compound  space group  case  method  result
Hf2ReB2  P4/mbm  -  r2SCAN  energy of formation -0.8 eV/atom
CaMg3Cu  No. 65  -  r2SCAN  volume 23 Å³/atom
Nb5GaSb2  I4/mcm  (211) surface  r2SCAN  work function 3.8 eV
CdGa4Sb4S  No. 8  -  HSE06+D3  volume 27 Å³/atom